DFT results

Li8Ag4BiSb3 in P-43m by MACE-MPA-0 (machine-learned potential) (remark: doubtful: the cell and its end members may not have kept one structure) => mixing energy relative to Li2AgBi and Li2AgSb in the F-43m structure 3.042 meV atom⁻¹